{"formula": "the Σ89 (994)[1-10] symmetric tilt grain boundary in bcc Ta", "xc": "DFT-r2SCAN", "remark": "not checked against measurements; may depend on the cell's size", "ideal fracture energy referenced to plain, relaxed crystal surfaces [J/m^2]": 4.34}
{"formula": "Σ99 (7 7 10)[1-10] symmetric tilt grain boundary in bcc W", "xc": "DFT-r2SCAN", "remark": "not checked against measurements", "ideal fracture energy referenced to plain, relaxed crystal surfaces [J/m^2]": 5.24, "ideal work of cleavage of the bulk crystal on the GB planes [J/m^2]": 7.80}
{"formula": "the Σ3 (55-1)/(117)[1-10] asymmetric tilt grain boundary in fcc Al", "xc": "DFT-r2SCAN", "remark": "not checked against measurements", "ideal fracture energy referenced to plain, relaxed crystal surfaces [J/m^2]": 1.83, "ideal work of cleavage of the bulk crystal on the GB planes [J/m^2]": 2.24}
{"formula": "(31-41) twin boundary in hcp Zr", "xc": "DFT-r2SCAN", "remark": "not checked against measurements; r2SCAN puts another bulk phase lower; a lower structure may exist; may depend on the cell's size; the boundary is a wide layer", "ideal fracture energy referenced to plain, relaxed crystal surfaces [J/m^2]": 3.09}
{"formula": "Σ11 (77-1)/(-5-57) ATGB (tilt axis [1-10]) in fcc-Ag", "xc": "DFT-r2SCAN", "remark": "not checked against measurements; a lower structure may exist; may depend on the cell's size", "ideal fracture energy referenced to plain, relaxed crystal surfaces [J/m^2]": 1.62}